Relaxed structures from a DFT study of Si on C's site near the interface of SiO2 on 4H-SiC(1-100)

They can include metastable forms and reference structures, such as a clean host or a free molecule. Learned potentials proposed many of the starting structures, and made any amorphous part.

A periodic cell (C79H4O69Si113, charge +1, net moment 1 μB), relaxed in HSE06:
265
Lattice="12.3112 0 0 0 10.0772 0 -0.1149 0.7693 25.09" pbc="T T T"
Si 7.603 5.175 0.141
Si 4.472 5.332 0.143
C 4.575 7.206 0.128
C 7.767 7.069 0.178
C 1.494 7.188 0.231
H 3.028 10.033 0.172
Si 10.8 5.168 0.328
Si 1.478 5.306 0.315
C 10.769 7.033 0.347
Si 5.846 2.8 0.886
C 6.016 4.651 0.99
Si 6.141 7.738 1.022
Si 2.982 2.8 1.123
Si 9.49 2.795 1.07
C 9.166 4.583 1.106
Si 3.051 7.774 1.125
C 6.138 9.611 1.113
C 9.242 9.581 1.147
Si 0.042 2.646 1.163
C -0.002 4.531 1.185
C 3.021 4.689 1.187
Si 9.24 7.706 1.184
Si 12.298 7.761 1.182
C 3.042 9.636 1.196
C 12.252 9.635 1.196
Si 4.593 0.201 2.009
C 4.505 2.111 1.977
Si 7.569 2.107 2.031
Si 1.509 0.19 2.054
Si 10.742 0.159 2.094
C 1.536 2.083 2.054
C 10.809 2.066 2.086
Si 7.686 10.001 2.068
C 6.154 7.116 2.84
Si 6.101 5.221 2.866
Si 9.198 5.219 2.934
C 3.061 7.148 2.914
C 9.222 7.103 2.947
C 12.294 7.104 2.94
Si 12.294 5.205 2.96
Si 3.047 5.262 2.951
Si 1.526 2.713 3.834
Si 4.581 2.721 3.787
C 1.52 4.602 3.847
C 4.592 4.605 3.799
C 10.737 4.59 3.821
C 7.652 4.672 3.844
Si 7.671 7.694 3.838
Si 10.759 7.734 3.842
Si 1.523 7.751 3.829
Si 4.612 7.76 3.779
C 1.51 9.639 3.827
C 4.609 9.655 3.794
Si 10.762 2.709 3.86
C 7.681 9.568 3.873
C 10.744 9.628 3.854
Si 7.699 2.828 4.074
Si -0.019 0.188 4.732
Si 3.06 0.191 4.702
Si 6.138 0.183 4.711
Si 9.212 0.176 4.747
C -0.015 2.086 4.72
C 3.062 2.087 4.697
C 6.108 2.086 4.72
C 9.248 2.082 4.782
Si 1.513 5.233 5.625
Si 4.596 5.235 5.587
Si 10.745 5.232 5.611
Si 7.666 5.265 5.634
C 1.519 7.126 5.607
C 4.609 7.133 5.566
C 7.676 7.132 5.621
C 10.752 7.122 5.611
Si -0.023 2.713 6.5
Si 3.052 2.713 6.477
Si 6.12 2.712 6.499
Si 9.241 2.712 6.549
C 3.062 4.603 6.493
C 6.124 4.599 6.473
C 9.215 4.602 6.496
C 12.276 4.602 6.501
Si -0.023 7.747 6.509
Si 3.067 7.748 6.484
Si 6.136 7.758 6.487
Si 9.22 7.755 6.508
C -0.023 9.636 6.499
C 3.056 9.637 6.476
C 6.138 9.643 6.482
C 9.224 9.64 6.512
C 4.587 2.083 7.341
C 1.509 2.085 7.358
C 7.673 2.087 7.363
C 10.775 2.093 7.425
Si 1.516 10.268 7.379
Si 4.594 10.266 7.362
Si 7.679 10.27 7.381
Si 10.763 10.272 7.41
Si 6.124 5.233 8.248
C 6.148 7.124 8.247
Si 3.06 5.229 8.287
Si 9.218 5.238 8.281
Si 12.267 5.232 8.291
C -0.032 7.124 8.288
C 3.068 7.124 8.266
C 9.219 7.128 8.275
Si 1.495 2.703 9.134
Si 4.595 2.712 9.095
Si 7.67 2.715 9.137
C 1.496 4.593 9.148
C 7.661 4.603 9.1
Si 4.626 7.738 9.148
C 4.602 9.621 9.121
C 7.687 9.64 9.145
Si 10.767 2.72 9.209
C 4.611 4.6 9.17
C 10.735 4.612 9.219
Si 1.52 7.748 9.156
Si 7.681 7.755 9.157
Si 10.739 7.754 9.194
C 1.508 9.635 9.153
C 10.765 9.643 9.18
C 3.056 2.05 9.915
C 6.114 2.075 9.959
C 9.204 2.087 10.025
Si 3.066 10.232 10.012
Si 6.134 10.27 9.995
C -0.002 2.102 10.116
Si -0.014 10.276 10.091
Si 9.223 10.281 10.051
Si 7.652 5.241 10.85
Si 1.486 5.24 10.919
C 1.523 7.13 10.928
C 4.67 7.118 10.927
C 7.685 7.139 10.934
Si 4.652 5.225 10.985
Si 10.722 5.263 11.028
C 10.716 7.156 10.994
Si 3.039 2.704 11.613
Si 6.072 2.68 11.714
C 3.037 4.591 11.739
Si 9.215 2.691 11.8
C 9.123 4.57 11.786
Si 3.115 7.7 11.773
Si -0.024 7.767 11.81
Si 6.179 7.811 11.829
C 3.08 9.572 11.79
C 6.143 9.684 11.756
C 9.226 9.702 11.835
Si -0.005 2.757 11.933
C 6.211 4.553 11.852
C -0.04 4.653 11.926
Si 9.178 7.827 11.873
C -0.012 9.63 11.882
C 4.519 2.096 12.586
C 7.608 2.126 12.634
Si 4.597 10.284 12.647
C 1.621 2.055 12.656
C 10.742 2.091 12.714
Si 1.576 10.227 12.69
Si 7.653 10.337 12.669
Si 10.767 10.296 12.791
O 8.694 4.946 13.137
O 3.285 6.924 13.22
O 12.243 7.105 13.306
Si 2.99 5.336 13.446
Si 7.155 4.449 13.518
O 6.388 7.506 13.452
O 8.972 7.57 13.498
Si 0.085 5.511 13.615
H 10.674 2.478 13.74
O 2.129 2.529 13.934
O 7.314 2.838 13.87
Si 3.768 2.781 14.122
H 4.637 9.829 14.051
O 1.566 5.25 14.186
O 1.734 9.718 14.216
O 7.611 9.727 14.179
O 4.003 4.405 14.315
Si 7.658 8.101 14.327
O 10.823 9.829 14.359
O 11.387 5.093 14.799
O 6.629 5.12 14.85
O 4.203 2.084 15.484
O 2.795 7.745 15.736
Si 1.764 9.002 15.662
O 7.655 7.82 15.916
Si 11.187 9.413 15.887
O 0.238 8.529 15.953
O 11.024 3.097 16.44
Si 11.34 4.681 16.362
Si 6.104 5.161 16.375
O 5.074 6.41 16.458
O 9.956 8.679 16.599
O 2.287 10.097 16.747
O 11.511 0.619 16.791
Si 3.985 7.526 16.826
Si 4.204 2.834 16.919
O 5.487 3.787 16.96
O 2.957 3.846 17.099
O 0.454 4.925 17.127
O 10.132 5.445 17.092
O 4.625 9.021 17.093
O 7.428 5.267 17.242
Si 8.506 8.348 17.228
Si 11.694 2.036 17.457
O 0.929 2.422 17.712
Si 3.594 10.147 17.715
Si 1.531 3.921 17.828
O 4.187 1.564 17.927
Si 8.797 5.529 17.997
O 7.768 9.627 17.954
O 3.244 7.105 18.209
O 8.674 7.137 18.328
O 11.023 2.144 18.916
O 8.873 4.362 19.141
O 3.19 9.596 19.187
O 1.796 4.332 19.367
Si 3.324 8.017 19.544
Si 7.997 10.2 19.483
O 9.568 9.793 19.623
O 7.867 1.781 19.767
O 4.8 7.763 20.143
Si 8.543 3.24 20.291
O 11.683 8.168 20.341
Si 11.263 2.164 20.513
O 2.072 7.619 20.46
O 6.994 9.313 20.462
Si 10.662 9.383 20.729
Si 1.181 4.343 20.854
O 11.521 0.649 21.036
O 0.171 3.094 21.008
O 0.379 5.746 21.049
Si 6.099 8.058 21.043
O 9.883 2.782 21.082
Si 0.601 7.352 21.052
O 6.94 6.675 21.217
O 7.773 4.172 21.419
O 2.4 4.145 21.942
O 9.676 8.976 21.942
Si 7.793 5.638 22.13
O 9.227 6.419 22.366
O 5.487 8.296 22.521
O 0.605 7.899 22.566
Si 9.369 7.891 23.054
O 2.925 8.948 23.087
Si 2.702 4.514 23.479
Si 1.402 8.786 23.625
Si 4.46 8.908 23.575
O 4.052 5.424 23.748
O 7.302 5.447 23.687
O 0.786 10.306 23.69
O 4.964 10.46 23.687
O 10.516 0.842 23.893
O 7.64 0.965 23.887
O 1.427 5.43 23.913
O 8.007 8.265 23.91
H 10.711 5.467 24.024
O 10.645 8.109 24.041
Si 6.129 1.119 24.514
Si 12.001 1.028 24.566
Si 9.091 1.174 24.591
O 5.751 2.715 24.574
O 2.812 3.28 24.574
O 9.185 2.82 24.747
O -0.089 2.649 24.782

A periodic cell (C79H4O69Si113), relaxed in HSE06:
265
Lattice="12.3112 0 0 0 10.0772 0 -0.1149 0.7693 25.09" pbc="T T T"
C 4.581 7.198 0.134
Si 7.627 5.168 0.161
Si 4.488 5.321 0.154
C 7.771 7.07 0.185
C 1.502 7.191 0.237
H 3.032 10.033 0.181
Si 10.806 5.187 0.327
Si 1.482 5.307 0.322
C 10.785 7.05 0.345
Si 5.855 2.777 0.937
C 6.026 4.641 1.001
Si 6.147 7.736 1.029
Si 2.98 2.796 1.136
Si 9.433 2.776 1.071
C 9.209 4.603 1.082
Si 3.057 7.773 1.129
C 6.135 9.599 1.123
Si 0.035 2.646 1.169
C 0.008 4.538 1.184
C 3.026 4.688 1.189
Si 9.249 7.723 1.181
Si 12.301 7.772 1.181
C 3.044 9.634 1.204
C 9.243 9.596 1.152
C 12.259 9.641 1.205
Si 4.596 0.204 2.014
C 4.484 2.109 1.989
Si 7.619 2.106 2
Si 1.51 0.197 2.056
Si 10.741 0.182 2.093
C 1.535 2.087 2.058
C 10.826 2.08 2.074
Si 7.676 10.018 2.08
C 6.151 7.11 2.847
Si 6.105 5.214 2.867
Si 9.198 5.21 2.909
C 3.061 7.146 2.92
C 9.219 7.102 2.946
C 12.293 7.105 2.941
Si 12.292 5.203 2.954
Si 3.048 5.258 2.952
Si 1.52 2.711 3.833
Si 4.577 2.713 3.793
Si 10.752 2.704 3.838
C 4.59 4.601 3.805
C 10.735 4.59 3.819
C 7.652 4.659 3.838
Si 7.671 7.691 3.837
Si 10.754 7.735 3.836
Si 1.52 7.751 3.827
Si 4.613 7.758 3.78
C 1.508 9.639 3.832
C 4.606 9.652 3.802
C 1.518 4.601 3.85
C 7.675 9.556 3.883
C 10.742 9.628 3.855
Si 7.665 2.796 4.042
Si 3.057 0.19 4.703
Si 6.137 0.184 4.714
Si 9.206 0.175 4.741
Si 12.286 0.189 4.728
C 3.054 2.085 4.706
C 6.091 2.083 4.748
C 12.288 2.086 4.722
C 9.237 2.079 4.776
Si 1.51 5.231 5.622
Si 4.594 5.231 5.585
Si 10.739 5.228 5.6
Si 7.664 5.252 5.621
C 1.516 7.124 5.61
C 4.605 7.129 5.572
C 7.673 7.121 5.625
C 10.749 7.12 5.611
Si -0.031 2.71 6.494
Si 3.046 2.708 6.479
Si 6.108 2.705 6.499
Si 9.232 2.706 6.534
C 3.057 4.6 6.498
C 6.12 4.594 6.477
C 9.212 4.597 6.496
C 12.271 4.6 6.502
Si -0.028 7.745 6.505
Si 3.064 7.745 6.483
Si 9.214 7.75 6.503
Si 6.135 7.753 6.485
C -0.027 9.633 6.502
C 3.052 9.634 6.482
C 6.133 9.637 6.489
C 9.22 9.636 6.514
C 1.501 2.083 7.363
C 4.577 2.08 7.354
C 7.667 2.083 7.367
C 10.767 2.09 7.425
Si 1.511 10.265 7.377
Si 4.59 10.263 7.363
Si 7.675 10.266 7.378
Si 10.757 10.269 7.405
Si 6.121 5.229 8.243
Si 3.056 5.226 8.285
Si 9.213 5.232 8.273
Si 12.262 5.229 8.286
C -0.036 7.121 8.29
C 3.064 7.12 8.271
C 6.144 7.12 8.252
C 9.216 7.124 8.277
Si 1.489 2.699 9.132
Si 4.588 2.708 9.096
Si 7.665 2.711 9.132
C 7.658 4.599 9.102
Si 4.622 7.734 9.147
C 4.597 9.617 9.126
C 7.683 9.636 9.148
Si 10.76 2.716 9.204
C 1.49 4.59 9.151
C 4.607 4.597 9.174
C 10.731 4.608 9.22
Si 1.515 7.745 9.153
Si 7.677 7.751 9.155
Si 10.734 7.751 9.19
C 1.503 9.632 9.157
C 10.76 9.64 9.182
C 3.049 2.047 9.921
C 6.11 2.072 9.963
C 9.199 2.083 10.027
Si 3.061 10.228 10.012
Si 6.13 10.266 9.994
Si 9.219 10.277 10.049
C -0.008 2.099 10.119
Si -0.019 10.273 10.089
Si 7.649 5.237 10.847
Si 1.482 5.237 10.917
C 1.519 7.127 10.931
C 4.666 7.115 10.931
C 7.681 7.136 10.937
Si 4.648 5.222 10.983
Si 10.717 5.26 11.024
C 10.712 7.153 10.995
Si 3.033 2.7 11.614
Si 6.068 2.677 11.713
C 3.032 4.588 11.741
Si 9.21 2.688 11.797
C 9.119 4.567 11.787
Si 3.11 7.697 11.773
Si -0.029 7.763 11.809
Si 6.176 7.807 11.829
C 3.075 9.569 11.793
C 6.139 9.681 11.759
C 9.222 9.699 11.836
Si -0.01 2.753 11.931
C -0.045 4.65 11.928
C 6.207 4.55 11.854
Si 9.174 7.823 11.872
C -0.017 9.627 11.884
C 4.514 2.094 12.589
C 7.604 2.123 12.636
Si 4.592 10.281 12.647
C 1.615 2.053 12.659
C 10.737 2.088 12.716
Si 1.571 10.224 12.689
Si 7.649 10.334 12.668
Si 10.763 10.293 12.79
O 8.692 4.943 13.14
O 3.279 6.923 13.223
O 12.239 7.102 13.308
Si 2.985 5.334 13.444
Si 7.152 4.446 13.515
O 6.385 7.505 13.456
O 8.971 7.568 13.501
Si 0.081 5.508 13.613
H 10.669 2.475 13.742
O 2.122 2.525 13.939
O 7.313 2.835 13.873
Si 3.761 2.779 14.122
H 4.633 9.83 14.052
O 1.561 5.248 14.188
O 1.73 9.719 14.219
O 7.609 9.726 14.181
O 3.996 4.403 14.318
Si 7.657 8.1 14.327
O 10.821 9.829 14.362
O 6.626 5.116 14.85
O 11.388 5.092 14.804
O 4.197 2.086 15.486
O 2.794 7.745 15.737
Si 1.763 9.002 15.662
O 7.656 7.821 15.918
Si 11.186 9.413 15.888
O 0.238 8.529 15.956
O 11.027 3.094 16.443
Si 11.341 4.679 16.366
Si 6.103 5.16 16.374
O 5.074 6.41 16.458
O 9.957 8.677 16.601
O 2.287 10.095 16.749
O 11.513 0.618 16.793
Si 3.985 7.527 16.827
Si 4.2 2.836 16.92
O 5.485 3.787 16.96
O 2.957 3.849 17.108
O 0.453 4.923 17.135
O 10.131 5.44 17.096
O 4.625 9.021 17.09
O 7.427 5.266 17.241
Si 8.507 8.347 17.232
Si 11.697 2.034 17.463
O 0.933 2.421 17.712
Si 3.594 10.145 17.717
Si 1.531 3.921 17.84
O 4.186 1.564 17.927
Si 8.795 5.524 18.002
O 7.77 9.626 17.957
O 3.244 7.107 18.208
O 8.675 7.133 18.327
O 11.029 2.144 18.92
O 8.868 4.355 19.14
O 3.192 9.594 19.187
O 1.797 4.329 19.376
Si 3.328 8.014 19.548
Si 8.002 10.196 19.492
O 9.575 9.791 19.62
O 7.868 1.778 19.772
O 4.809 7.761 20.131
Si 8.541 3.239 20.302
O 11.688 8.167 20.347
Si 11.266 2.163 20.521
O 2.074 7.616 20.457
O 6.996 9.306 20.462
Si 10.661 9.379 20.738
Si 1.187 4.344 20.87
O 11.523 0.646 21.034
O 0.174 3.094 21.01
O 9.885 2.782 21.081
O 0.384 5.748 21.053
Si 0.606 7.354 21.065
Si 6.101 8.049 21.05
O 6.939 6.665 21.214
O 7.774 4.174 21.422
O 9.663 8.972 21.933
O 2.405 4.145 21.951
Si 7.795 5.639 22.146
O 9.227 6.425 22.358
O 5.478 8.284 22.516
O 0.619 7.907 22.57
Si 9.366 7.895 23.063
O 2.937 8.954 23.092
Si 2.71 4.515 23.495
Si 1.416 8.792 23.64
Si 4.471 8.907 23.589
O 7.305 5.453 23.695
O 0.801 10.309 23.696
O 4.996 10.451 23.686
O 4.063 5.42 23.752
O 10.535 0.811 23.895
O 7.656 0.998 23.908
O 1.44 5.442 23.911
O 7.996 8.257 23.905
H 10.759 5.513 24.015
O 10.644 8.128 24.033
Si 6.143 1.124 24.536
Si 12.01 1.03 24.574
Si 9.121 1.218 24.597
O 5.732 2.71 24.602
O 2.809 3.28 24.581
O 9.313 2.848 24.685
O -0.059 2.646 24.782

A periodic cell (C79H4O69Si113), relaxed in HSE06:
265
Lattice="12.3112 0 0 0 10.0772 0 -0.1149 0.7693 25.09" pbc="T T T"
Si 4.488 5.323 0.149
C 4.581 7.2 0.129
Si 7.627 5.169 0.157
C 7.771 7.071 0.18
C 1.502 7.192 0.232
H 3.032 10.035 0.176
Si 10.806 5.189 0.322
Si 1.482 5.309 0.317
C 10.785 7.051 0.34
Si 5.855 2.778 0.933
C 6.026 4.643 0.996
Si 6.146 7.738 1.024
Si 2.98 2.797 1.132
Si 9.433 2.778 1.066
C 9.209 4.605 1.078
Si 3.057 7.774 1.125
C 6.135 9.6 1.119
C 9.243 9.598 1.147
Si 0.035 2.648 1.164
C 0.008 4.539 1.179
C 3.026 4.69 1.184
Si 9.248 7.724 1.176
Si 12.301 7.774 1.177
C 3.044 9.635 1.2
C 12.258 9.643 1.2
Si 4.596 0.206 2.01
C 4.484 2.111 1.985
Si 7.619 2.108 1.996
Si 1.51 0.199 2.051
Si 10.741 0.183 2.088
C 1.535 2.089 2.054
C 10.826 2.082 2.069
Si 7.676 10.02 2.075
C 6.151 7.111 2.843
Si 6.105 5.215 2.862
Si 9.198 5.212 2.904
Si 12.292 5.205 2.949
Si 3.048 5.26 2.948
C 3.061 7.147 2.915
C 9.219 7.104 2.941
C 12.293 7.107 2.937
Si 1.519 2.712 3.828
Si 4.577 2.714 3.789
Si 10.753 2.706 3.834
C 1.518 4.603 3.846
C 4.59 4.603 3.801
C 10.735 4.591 3.814
C 7.652 4.661 3.834
Si 7.671 7.693 3.833
Si 10.754 7.737 3.831
Si 1.52 7.753 3.823
Si 4.613 7.759 3.776
C 1.508 9.641 3.827
C 4.606 9.654 3.798
C 7.675 9.558 3.878
C 10.742 9.63 3.851
Si 7.665 2.798 4.037
Si 3.057 0.191 4.699
Si 6.137 0.186 4.709
Si 9.206 0.177 4.737
Si 12.286 0.191 4.724
C 3.054 2.087 4.702
C 6.091 2.085 4.743
C 12.288 2.087 4.718
C 9.237 2.081 4.771
Si 1.51 5.232 5.618
Si 4.594 5.232 5.581
Si 10.739 5.229 5.596
Si 7.664 5.254 5.617
C 1.516 7.126 5.606
C 4.605 7.131 5.567
C 7.673 7.122 5.62
C 10.749 7.121 5.606
Si -0.031 2.712 6.49
Si 3.046 2.71 6.474
Si 6.108 2.707 6.495
Si 9.232 2.708 6.529
C 3.057 4.602 6.494
C 6.12 4.596 6.473
C 9.212 4.598 6.492
C 12.271 4.602 6.498
Si -0.028 7.747 6.5
Si 3.064 7.747 6.479
Si 6.135 7.754 6.48
Si 9.214 7.752 6.499
C -0.027 9.635 6.498
C 3.052 9.636 6.478
C 6.133 9.639 6.485
C 9.22 9.637 6.509
C 1.501 2.084 7.359
C 4.577 2.081 7.35
C 7.667 2.085 7.363
C 10.767 2.092 7.421
Si 1.511 10.267 7.373
Si 4.59 10.265 7.358
Si 7.675 10.268 7.374
Si 10.757 10.271 7.401
Si 6.121 5.231 8.239
C 6.144 7.122 8.248
Si 3.056 5.228 8.281
Si 9.213 5.234 8.269
Si 12.262 5.231 8.282
C -0.036 7.123 8.286
C 3.064 7.122 8.266
C 9.216 7.126 8.272
Si 1.489 2.701 9.128
Si 4.588 2.709 9.092
Si 7.666 2.713 9.128
C 1.49 4.592 9.147
C 7.658 4.6 9.098
Si 1.515 7.747 9.149
Si 4.622 7.736 9.143
C 4.597 9.619 9.122
C 7.683 9.638 9.144
Si 10.76 2.718 9.2
C 4.608 4.599 9.17
C 10.731 4.61 9.216
Si 7.677 7.753 9.151
Si 10.734 7.753 9.186
C 1.503 9.634 9.153
C 10.76 9.641 9.178
C 3.049 2.049 9.917
C 6.11 2.074 9.959
C 9.199 2.085 10.024
Si 3.061 10.23 10.008
Si 6.13 10.268 9.991
Si 9.219 10.279 10.045
C -0.008 2.101 10.115
Si -0.019 10.274 10.085
Si 7.649 5.239 10.843
Si 1.482 5.238 10.914
C 1.519 7.129 10.927
C 4.666 7.117 10.928
C 7.681 7.138 10.933
Si 4.648 5.224 10.979
Si 10.717 5.261 11.021
C 10.712 7.155 10.992
Si 3.033 2.702 11.611
Si 6.068 2.679 11.709
C 3.032 4.59 11.738
Si 9.211 2.69 11.793
C 6.207 4.552 11.85
C 9.119 4.569 11.784
Si 3.11 7.699 11.769
Si -0.029 7.765 11.805
Si 6.176 7.809 11.825
C 3.075 9.571 11.789
C 6.139 9.682 11.755
C 9.222 9.701 11.833
Si -0.01 2.755 11.927
C -0.045 4.652 11.925
Si 9.174 7.825 11.868
C -0.017 9.629 11.881
C 4.515 2.095 12.585
C 7.604 2.125 12.632
Si 4.592 10.283 12.643
C 1.615 2.055 12.655
C 10.737 2.09 12.713
Si 1.571 10.226 12.685
Si 7.649 10.336 12.664
Si 10.763 10.295 12.786
O 8.692 4.945 13.136
O 3.279 6.924 13.22
O 12.239 7.104 13.304
Si 2.984 5.336 13.441
Si 7.151 4.447 13.511
O 6.385 7.507 13.452
O 8.971 7.57 13.497
Si 0.081 5.51 13.609
H 10.668 2.476 13.738
O 2.123 2.526 13.936
O 7.313 2.837 13.869
H 4.633 9.831 14.048
Si 3.762 2.781 14.118
O 1.561 5.25 14.184
O 1.73 9.721 14.215
O 7.61 9.728 14.177
O 3.996 4.405 14.315
Si 7.657 8.102 14.323
O 10.821 9.83 14.358
O 6.623 5.118 14.844
O 11.387 5.095 14.801
O 4.198 2.087 15.483
O 2.795 7.747 15.733
Si 1.763 9.004 15.658
O 7.656 7.822 15.914
Si 11.187 9.415 15.884
O 0.238 8.531 15.953
O 11.027 3.097 16.44
Si 11.341 4.682 16.363
Si 6.104 5.162 16.369
O 5.075 6.412 16.456
O 9.957 8.679 16.598
O 2.288 10.098 16.745
O 11.513 0.621 16.788
Si 3.985 7.529 16.823
Si 4.201 2.838 16.916
O 5.485 3.789 16.956
O 2.957 3.85 17.103
O 0.455 4.925 17.13
O 10.133 5.444 17.094
O 4.626 9.024 17.087
O 7.43 5.266 17.233
Si 8.507 8.349 17.227
Si 11.697 2.036 17.459
O 0.933 2.423 17.708
Si 3.594 10.147 17.713
Si 1.532 3.923 17.835
O 4.187 1.566 17.923
Si 8.796 5.526 17.998
O 7.77 9.628 17.953
O 3.244 7.109 18.205
O 8.673 7.135 18.323
O 11.029 2.146 18.916
O 8.868 4.357 19.135
O 3.192 9.596 19.183
O 1.798 4.331 19.372
Si 3.328 8.017 19.545
Si 8.002 10.197 19.488
O 9.575 9.793 19.615
O 7.869 1.78 19.768
O 4.809 7.763 20.127
Si 8.541 3.241 20.298
O 11.688 8.169 20.343
Si 11.266 2.165 20.517
O 2.075 7.618 20.453
O 6.996 9.308 20.457
Si 10.661 9.38 20.733
Si 1.187 4.345 20.866
O 11.522 0.648 21.03
O 0.174 3.095 21.005
O 0.384 5.75 21.048
Si 6.101 8.051 21.046
O 9.886 2.785 21.077
Si 0.606 7.356 21.061
O 6.939 6.667 21.21
O 7.774 4.176 21.417
O 2.406 4.147 21.947
O 9.663 8.973 21.928
Si 7.795 5.641 22.142
O 9.227 6.427 22.353
O 5.479 8.286 22.512
O 0.619 7.908 22.566
Si 9.366 7.896 23.059
O 2.937 8.955 23.087
Si 2.71 4.516 23.491
Si 1.416 8.793 23.635
Si 4.471 8.909 23.585
O 4.063 5.422 23.747
O 7.305 5.454 23.69
O 0.801 10.31 23.691
O 4.995 10.454 23.682
O 10.535 0.813 23.89
O 7.656 1 23.903
O 1.44 5.443 23.907
O 7.996 8.259 23.9
H 10.758 5.515 24.01
O 10.644 8.13 24.028
Si 6.142 1.126 24.531
Si 12.01 1.032 24.569
Si 9.12 1.22 24.592
O 5.732 2.711 24.598
O 2.809 3.281 24.577
O 9.313 2.849 24.681
O -0.059 2.647 24.777
